compound  symmetry  case  theory  result  measured
AlPO4  I-4, no. 82  substitutional silicon impurity at the aluminum site, 12.5% Si-doped, under -1.5% (001) epitaxial strain  AM05  calculated largest spacing between adjacent energy levels near the Fermi level 5.737 eV; calculated E_gap (HOMO-LUMO) 0.000 eV  undoped AlPO4 (phase not stated): optical gap 8.1 eV
BN  -  sheet  r²SCAN  ionization energy 6.04 eV  -
Hf2Au  -  (001)-oriented film, approximately 12 Å thick, with Zr on the outermost Hf sites  GGA-PBEsol  DOS within ~0.2 eV of E_F 1.141 states/eV per atom  -
TaNb3Ru4  -  (010) film, about 12 Å thick (on the ordered crystal's own axes)  GGA-PBEsol  cell length a 3.054 Å; lattice parameter b 6.808 Å; ⟨d_NN⟩ 2.615 Å; separation of the outermost nuclei along the surface normal 11.00 Å  -